| Formula | Space group | System | Functional | Remark | Result |
|---|---|---|---|---|---|
| FeO2I | C2/m | - | DFT-r2SCAN | - | D(E) averaged from about 0.4 eV below to about 0.4 eV above E_F 0.419 states/eV per atom; largest local magnetic moment (spin contribution) 3.905 μ_B |
| Sr-Cu-Sn compound SrCu4Sn2 | I4/mcm | -1.2% biaxial strain in the (001) plane | AM05 | - | D(E) averaged from about 0.4 eV below to about 0.4 eV above E_F 0.277 states/eV per atom |
| Ag-Cu-Au compound Ag2CuAu9 | C2/m | - | DFT-r2SCAN | doubtful | D(E) averaged from about 0.4 eV below to about 0.4 eV above E_F 0.261 states/eV per atom |
| ordered Hf0.5Ti0.5Au4Zn3 | Cmmm | +2.4% uniaxial strain along [100] | DFT-PBEsol | - | D(E) averaged from about 0.4 eV below to about 0.4 eV above E_F 0.441 states/eV per atom; strain energy E_s 1.647 meV atom⁻¹; uniaxial tensile stress (negative in compression) 1.203 GPa |
| ordered Ge0.875Si0.125C | R3m | - | rev-vdW-DF2 | - | D(E) averaged from about 0.4 eV below to about 0.4 eV above E_F 0.165 states/eV per atom |
| Sr-In-Zn compound SrIn6Zn4 | P-6m2 | - | vdW-DF-C09 | doubtful | D(E) averaged from about 0.4 eV below to about 0.4 eV above E_F 0.399 states/eV per atom |
| AgTe2O5 | C2/c | +1.6% biaxial strain in the (001) plane | r2SCAN+D3(BJ) | - | D(E) averaged from about 0.4 eV below to about 0.4 eV above E_F 0.251 states/eV per atom; strain energy E_s 2.149 meV atom⁻¹; avg. in-plane stress (+ = tension) 1.542 GPa |
| Ti-W-Co-Cu compound TiWCo9Cu | R3m | - | DFT-PBEsol | - | D(E) averaged from about 0.4 eV below to about 0.4 eV above E_F 1.095 states/eV per atom; spin polarization around the Fermi energy -45.88 %; largest local magnetic moment (spin contribution) 1.350 μ_B |
| CrPt12Zn3 | P4/mmm | -1% biaxial strain in the (001) plane | DFT-HSE06 | - | D(E) averaged from about 0.4 eV below to about 0.4 eV above E_F 0.589 states/eV per atom; spin polarization around the Fermi energy 4.67 %; largest local magnetic moment (spin contribution) 3.094 μ_B; strain energy E_s 2.404 meV atom⁻¹; avg. in-plane stress (+ = tension) -2.906 GPa |
| Ta-Ru-Al compound TaRuAl | Amm2 | - | SCAN | - | D(E) averaged from about 0.4 eV below to about 0.4 eV above E_F 0.748 states/eV per atom |
| U-Ga compound UGa | Cmmm | started as Cmmm | DFT-PBEsol | doubtful | D(E) averaged from about 0.4 eV below to about 0.4 eV above E_F 1.951 states/eV per atom; spin polarization around the Fermi energy 2.45 %; largest local magnetic moment (spin contribution) 1.227 μ_B |
| Ca3Fe2O5Br2 | I4/mmm | -3% biaxial strain in the (001) plane | r2SCAN+D3(BJ) | - | D(E) averaged from about 0.4 eV below to about 0.4 eV above E_F 0.206 states/eV per atom; spin polarization around the Fermi energy -51.72 %; strain energy E_s 15.49 meV atom⁻¹; avg. in-plane stress (+ = tension) -6.625 GPa |
| InAl2B5N8 | P3m1 | - | HSE06+D3(BJ) | - | D(E) averaged from about 0.4 eV below to about 0.4 eV above E_F 0.150 states/eV per atom |
| ordered Ta8CuAuAl0.5Ga1.5 | I422 | at 4.5 GPa | OFR2 | - | D(E) averaged from about 0.4 eV below to about 0.4 eV above E_F 0.652 states/eV per atom |
| MgHfRh4Zn2 | I4mm | - | DFT-r2SCAN | - | D(E) averaged from about 0.4 eV below to about 0.4 eV above E_F 0.337 states/eV per atom; total energy with respect to the P4/mmm configuration with 100% unlike-atom pairs -2.340 meV atom⁻¹ |
| C5H6N2Se4 | P-1 | at 6 GPa | HSE06+D3(BJ) | - | D(E) averaged from about 0.4 eV below to about 0.4 eV above E_F 0.048 states/eV per atom |
| Ca-Zn compound CaZn | Pm-3m | - | DFT-PBEsol | - | D(E) averaged from about 0.4 eV below to about 0.4 eV above E_F 0.675 states/eV per atom |
| Co-Ag-Al compound CoAg6Al | P4/mmm | +2.25% biaxial strain in the (001) plane | TM | - | D(E) averaged from about 0.4 eV below to about 0.4 eV above E_F 0.398 states/eV per atom; largest local magnetic moment (spin contribution) 1.854 μ_B |
| nickel magnesium silicide (Ni12MgSi3) | P4/mmm | - | DFT-HSE06 | - | D(E) averaged from about 0.4 eV below to about 0.4 eV above E_F 0.218 states/eV per atom; spin polarization around the Fermi energy 23.53 %; largest local magnetic moment (spin contribution) 0.714 μ_B |
| W-Mn-Pt-Ni compound W2MnPtNi2 | P4mm | +0.8% biaxial strain in the (100) plane | DFT-HSE06 | - | D(E) averaged from about 0.4 eV below to about 0.4 eV above E_F 0.525 states/eV per atom; largest local magnetic moment (spin contribution) 3.985 μ_B |
| Ba-Cd compound BaCd2 | Imma | - | r2SCAN+rVV10 | - | D(E) averaged from about 0.4 eV below to about 0.4 eV above E_F 0.738 states/eV per atom |
| tantalum tungsten silicide (TaW3Si8) | C2/m | - | DFT-r2SCAN | - | D(E) averaged from about 0.4 eV below to about 0.4 eV above E_F 0.197 states/eV per atom |
| LaCuSb2O7Cl | P4/mmm | at 6 GPa | DFT-PBEsol | doubtful: the average over energy may be far from the value at the Fermi level itself, and can even change the other way | D(E) averaged from about 0.4 eV below to about 0.4 eV above E_F 0.432 states/eV per atom |
| Zr-Ni-Pt-Sn compound Zr4Ni5Pt3Sn4 | P-43m | - | DFT-HSE06 | - | D(E) averaged from about 0.4 eV below to about 0.4 eV above E_F 0.353 states/eV per atom |
| cobalt copper selenide (Co4CuSe8) | F-43m | -1.2% uniaxial strain along [001] | DFT-r2SCAN | - | D(E) averaged from about 0.4 eV below to about 0.4 eV above E_F 0.503 states/eV per atom; strain energy E_s 0.540 meV atom⁻¹; uniaxial tensile stress (negative in compression) -0.800 GPa |
| uranium platinum germanide (UPt2Ge2) | I4/mmm | - | DFT-PBEsol | - | D(E) averaged from about 0.4 eV below to about 0.4 eV above E_F 1.611 states/eV per atom; largest local magnetic moment (spin contribution) 2.131 μ_B |
| LaOs4As12 | Im-3 | at 9 GPa | SCAN | - | D(E) averaged from about 0.4 eV below to about 0.4 eV above E_F 0.488 states/eV per atom |
| Pt3Ni4Ge4 | P3m1 | +2.4% uniaxial strain along [0001] | DFT-r2SCAN | - | D(E) averaged from about 0.4 eV below to about 0.4 eV above E_F 0.408 states/eV per atom; strain energy E_s 2.266 meV atom⁻¹; uniaxial tensile stress (negative in compression) 2.093 GPa |
| Hf3Fe2Ni | I4/mmm | I4/mmm order with 56% unlike pairs | DFT (LDA) | - | D(E) averaged from about 0.4 eV below to about 0.4 eV above E_F 0.789 states/eV per atom |
| IrPtCo6Si4 | Pm | -1% biaxial strain in the (001) plane | DFT-PBEsol | - | D(E) averaged from about 0.4 eV below to about 0.4 eV above E_F 0.837 states/eV per atom; spin polarization around the Fermi energy -10.30 %; largest local magnetic moment (spin contribution) 0.587 μ_B; strain energy E_s 2.279 meV atom⁻¹; avg. in-plane stress (+ = tension) -3.288 GPa |
| zirconium gallium boride (Zr4GaB) | P4/mcc | - | DFT-PBEsol | - | D(E) averaged from about 0.4 eV below to about 0.4 eV above E_F 1.067 states/eV per atom |
| Ti-Co-Cu-Al compound Ti4CoCu8Al3 | P4/mmm | at 16 GPa | r2SCAN+rVV10 | - | D(E) averaged from about 0.4 eV below to about 0.4 eV above E_F 0.528 states/eV per atom; spin polarization around the Fermi energy 1.86 %; largest local magnetic moment (spin contribution) 1.689 μ_B |